Calculated properties

With PBEsol on HSE06 geometries, we obtain for P on Ge's site next to a vacancy of Si in zinc-blende SiGe (F-43m) (an ordered alloy, charge -1, spin 1, about C3v symmetry) (remark: the ground state is unsure) a sum of Ge atomic spin populations of 1.18 electrons, a sum of P atomic spin populations of 0.01 electrons and a sum of Si atomic spin populations of 0.80 electrons.
Calculations on substitutional Ge on the Hf site in zircon-type HfSiO4 (-1 charge state, S = 1/2, near-C2v symmetry) with r2SCAN on HSE06 geometries (remark: this charge is never the stable one) yield a sum of Ge atomic spin populations of 0.45 electrons, a sum of Hf atomic spin populations of 0.01 electrons, a sum of O atomic spin populations of 0.51 electrons and a sum of Si atomic spin populations of 0.03 electrons.
Calculations on substitutional Ge on the Si site complexed with a vacant O site in α-quartz SiO2 (#154) (defect charge +1, electron spin 1/2, point symmetry ~C1) with HSE06 hybrid DFT (remark: this charge is never the stable one) yield a sum of Ge atomic spin populations of 0.65 electrons, a sum of O atomic spin populations of 0.33 electrons and a sum of Si atomic spin populations of 0.02 electrons.
Calculations on a vacant Ge site in argutite (GeO2) (q = -2, S = 1, ~Ci) with HSE06 hybrid DFT yield a sum of Ge atomic spin populations of -0.04 electrons and a sum of O atomic spin populations of 2.04 electrons.
With DD-PBE0 on HSE06 geometries, we obtain for substitutional Ge on the Si site in beta-Si3N4 (q = -1, S = 1/2, approximate Cs symmetry) (remark: this charge is never the stable one) a sum of Ge atomic spin populations of 0.34 electrons, a sum of N atomic spin populations of 0.49 electrons and a sum of Si atomic spin populations of 0.16 electrons.